Calculated properties

With DFT-r2SCAN, we obtain for Al₄C₅Sc₂ [#166] (remark: the magnetic order is undecided) a net magnetic moment μ of 0.04 μB per atom.
With DFT-r2SCAN, we obtain for the Ru₃ScTi₂ (101̄0) surface [#164] a surface energy per unit area of 2.65 J m⁻².
Calculations on the ordered CsMg₀.₅Hg₀.₅Br₃ (211) surface [#225] with r²SCAN+rVV10 yield a surface energy per unit area of 0.24 J m⁻².
Calculations on NdAl3(BO3)4 [R32] with DFT-r2SCAN yield an enthalpy of formation of -3.07 eV/atom.
With r²SCAN+U, we obtain for Ba₂NpO₆Zn [#225] an enthalpy of formation of -2.93 eV/atom.
With optB86b-vdW, we obtain for Ge₃Te₄ [#166] an enthalpy of formation of -0.06 eV/atom.
Calculations on AgCuP₄ [#2] (temperature: 600, bands: hse06, carriers: holes, doping: 19) with phonons at Γ and the response to a field (r²SCAN) yield an εs (AMSET input) of 14.4 and an effective PO phonon energy ħω_PO of 15 meV.
With r²SCANh, we obtain for ordered SrMg₀.₅Zn₀.₅C₂N₄ [#50] (remark: without LO-TO splitting) a maximum zone-center phonon frequency (no LO-TO splitting) of 2262 cm-1.